GeSi7 (P63mc) by r²SCAN+rVV10 => volume per atom 20 Å3/atom
trigonal TiBaTeO₆ (P3̄1c, trigonal) by HSE06 => computed energy band gap 4.3 eV